Simulation summary

Calculations on the (0001) surface of LiNiGe in P6_3/mmc with r²SCAN (remark: on (0001), S next to Li, H to Ni) yield an energy of dissociatively adsorbed H2S with adjacent fragments, using the r²SCAN functional of -0.59 eV.
With r²SCAN, we obtain for the (001) surface of Mg5RhPd5Pb in P4/mmm (remark: on (001), S next to Pb, H to Rh) an energy of dissociatively adsorbed H2S with adjacent fragments, using the r²SCAN functional of -0.24 eV.
With r²SCAN, we obtain for the (001) surface of YNi4P4 in P4/mmm (remark: on (001), next to P) an energy of dissociatively adsorbed H2S with adjacent fragments, using the r²SCAN functional of -0.83 eV.
Calculations on the (112) surface of MnPd2Zn in I4/mmm with r²SCAN (remark: on (112), next to Mn and Pd) yield an energy of dissociatively adsorbed H2S with adjacent fragments, using the r²SCAN functional of -1.57 eV.
Calculations on the (111) surface of L12 Ni3Ge in Pm-3m with r²SCAN (remark: on (111), nearest to Ni) yield an energy of dissociatively adsorbed H2S with adjacent fragments, using the r²SCAN functional of -1.81 eV.
Calculations on the (001) surface of MnPd5Cd2 in C2/m with r²SCAN (remark: on (001), S next to Cd and Pd, H to Pd) yield an energy of dissociatively adsorbed H2S with adjacent fragments, using the r²SCAN functional of -0.84 eV.
Calculations on the (0001) surface of NiPtSi3 in P-3m1 with r²SCAN (remark: on (0001), next to Si) yield an energy of dissociatively adsorbed H2S with adjacent fragments, using the r²SCAN functional of -1.87 eV.
Calculations on the (001) surface of Co2NiSn3 in Cmmm with r²SCAN (remark: on the Co2NiSn side of (001), S next to Co, H to Co and Ni) yield an energy of dissociatively adsorbed H2S with adjacent fragments, using the r²SCAN functional of -1.77 eV.
With r²SCAN, we obtain for the (001) surface of Nb3Pd7Te2 in Immm (remark: on (001), next to Te) an energy of dissociatively adsorbed H2S with adjacent fragments, using the r²SCAN functional of 1.84 eV.
Calculations on the (001) surface of MgPd5Te in P4/mmm with r²SCAN (remark: on (001), S next to Pd, H to Mg and Pd) yield an energy of dissociatively adsorbed H2S with adjacent fragments, using the r²SCAN functional of -0.68 eV.
With r²SCAN, we obtain for the (106) surface of Mg5Rh2Pt4Sn in P4/mmm (remark: on (106), S next to Mg and Rh, H to Rh) an energy of dissociatively adsorbed H2S with adjacent fragments, using the r²SCAN functional of -2.18 eV.
Calculations on the (011) surface of orthorhombic NiGe in Pnma with r²SCAN (remark: on (011), S next to Ge and Ni, H to Ge) yield an energy of dissociatively adsorbed H2S with adjacent fragments, using the r²SCAN functional of -0.98 eV.